Calculated properties

- Ag2ZnTiSe4 in C2: r²SCAN volume per atom 25.0 Å³ per atom
- alpha-zinc orthovanadate, Te replacing vanadium, 1 in every 4 substituted: mBEEF (remark: doubtful: it includes the strain energy of another functional's geometry) substitutional energy 6.10 eV
- orthorhombic HfWSi in Pnma, No. 62, Ni replacing Si, 1 in every 8 substituted: N12 near-Fermi-level density of states (DOS, window half-width ≈ 0.4 eV) 0.405 states/eV per atom
- Mn4Ir2Co4CuAuAl4 in I-42m: GGA-PBEsol ΔEf -0.33 eV/atom
- trigonal WMoCrC3 in P3m1, No. 156, (11-20) surface plane, 7.1 Å thin film: HSE (remark: doubtful: it includes the strain energy of another functional's geometry) surface energy γ 3.72 J m⁻²
- 2H-ScCuO2 in P63/mmc, No. 194, Si replacing O, 25% Si substitution: HSE calculated gap between the highest occupied and lowest unoccupied levels 0.000 eV
- Hf2Ti4In2C in I4/mmm, (101) surface, 9.8 Å film: r²SCAN+SOC work function 4.36 eV
- monoclinic CaPb2SnTe4 in P2/m, No. 10: GGA-PBEsol volume per atom 32.5 Å³ per atom
- tetragonal Y4Rh3Pd in P4/mmm, No. 123, neutral Rh monovacancy (site 2 of 3), relative to the pure elements, supercell of 32 atoms: PET-MAD-S 1.6 (machine-learned potential) formation energy E_f 1.85 eV
- Ti2Cr2C3N in R-3m: GGA-PBEsol volume per atom 8.8 Å³ per atom
- Al2Se3 in Imm2, (110) surface, 10.9 Å film: r²SCAN surface energy γ 0.45 J m⁻²
- hexagonal Sc2AuAl3 in P63/mmc, No. 194, (10-10) surface plane, 9.3 Å thin film: r²SCAN+SOC calculated band-gap energy 0.00 eV